First-principles data

crystal  theory  remark  thermochemical threshold energy at 0 K [eV]
dipolar dissociation (DD) channel e⁻ + SbH2F → H⁻ + [SbHF]⁺ + e⁻ (gas phase)  CCSD(T)//ωB97X-D3(BJ)  not checked against measurements  10.64
gas-phase reaction e + Ru(CO)(NH3) → NH3⁺ + Ru(CO) + 2e  PBE0-D3(BJ)//ωB97X-D3(BJ)  not checked against measurements  11.24
gas-phase ion-pair process e⁻ + Al(SH)2 → Al(SH)⁺ + SH⁻ + e⁻  r²SCAN-D4//ωB97X-D3(BJ)  not checked against measurements  8.69
the gas-phase dissociative ionization e⁻ + AlH2(OMe) → AlH2 + OCH3⁺ (rearranged) + 2 e⁻  CCSD(T)//ωB97X-D3(BJ)  not checked against measurements  12.16